HfSnO4 in P4/mmm by TPSS → calculated band gap Eg 0.98 eV
Cd3Zn5 in Pmm2, at 12 GPa by PET-MAD-S 1.6 (machine-learned potential) → mean atomic volume 15.1 Å³ per atom
AlSc3YN5 in Cm, no. 8, -0.5% biaxial strain in the (010) plane by DFT-PBEsol → mean atomic volume 11.3 Å³ per atom
ordered ZrS1.5Se0.5 in P3m1, no. 156 by DFT-PBE (remark: doubtful: it includes the strain energy of another functional's geometry) → formation enthalpy -1.56 eV atom⁻¹
Na2TaNbO6 in P4/mmm, -2% biaxial strain in the (001) plane by HSE06@PBE → calculated band gap Eg 3.61 eV
Nb3AsP2 in Cm, +1% biaxial strain in the (010) plane by DFT-r2SCAN → lattice parameter along the a axis 12.16 Å, unit-cell parameter b 3.360 Å, lattice parameter c 10.19 Å, D_calc 6.905 g/cm^3, mean nearest-neighbour distance 2.559 Å, shortest P–X distance (X in the first shell) 2.531 Å
In4TeSe2S in R3m by PET-MAD-S 1.6+D3(BJ) (machine-learned potential) → frequency of the lowest Γ-point optical mode (negative values denote imaginary frequencies) 18.84 1/cm
Fe3CrO6 in R3, no. 146, +2% biaxial strain in the (0001) plane by DFT-r2SCAN → magnetization M 0.20 μB per atom
ZrGeSi2O8 in I-4, no. 82 by HSE06@PBE → calculated smallest valence-to-conduction band gap at the same k-point 4.152 eV
sulfur in P3121, no. 152, +1.5% biaxial strain in the (0001) plane by PET-OMAD-S+D3(BJ) (machine-learned potential) (remark: doubtful: it relaxed to a cell whose proportions differ from the given one's by over 8%) → strain energy 0.910 meV atom⁻¹, avg. in-plane stress (+ = tension) 0.410 GPa
Ti4CaSrBa2O12 in I4/mmm, no. 139, +1% biaxial strain in the (110) plane by PBE0 → calculated band gap Eg 4.07 eV
PbGe15 in P3m1, no. 156 by PET-OMat-S (machine-learned potential) → formation enthalpy 0.06 eV atom⁻¹